Calculated properties

1. Cu2GeSTe2 (space group Cm), neutral Cu-on-Ge antisite, 30-atom cell: DFT-r2SCAN average outward breathing displacement of the defect's nearest neighbours -0.063 Å, max. displacement of host atoms 0.162 Å
2. Au2Nb (space group P6/mmm), Ni_Nb center, site fraction 1/9: r2SCAN+rVV10 DOS within ~0.4 eV of EF 0.446 states/eV per atom
3. Bi2CuO4 (space group I4/mmm), Al substituting for Cu, 1 in 5: BEEF-vdW (remark: doubtful: it includes the strain energy of another functional's geometry) substitution energy -4.17 eV
4. (100)-oriented ZnTe surface (space group P4_2/mnm), film thickness 14.8 Å: DFT-HSE06 calculated minimum direct energy gap 2.491 eV; vs measured: bulk ZnTe (sphalerite, F-43m): band gap 2.25 eV (at Γ)
5. ZnSnSSe (space group R3m), nanosheet, 2 monolayers: rev-vdW-DF2 (remark: doubtful) EA 4.17 eV
6. Sn3TiS7Se (space group R3m), neutral Va_S center (site 1 of 3), 24-atom host supercell: DFT-HSE06 calculated width of the largest electronic gap close to EF 0.595 eV, calculated HOMO-LUMO energy gap ΔEHL 0.595 eV
7. (0001)-oriented ilmenite-type SnZnO3 surface, film thickness 14.0 Å: DFT-PBEsol ionization potential 6.93 eV
8. ZrCoGa2 (space group Cmcm): DFT-HSE06 DOS within ~0.2 eV of EF 0.369 states/eV per atom